WC predicts that a (111)-oriented surface of cubic Sn$_3$Y (film 10.7 angstroms in thickness) has a WF of 3.9 eV.
DFT-PBE predicts that a (100)-oriented surface of magnesium metasilicate (space group C2/m) (film 20.8 angstroms in thickness) has an E$_{surf}$ of 0.9 J m⁻².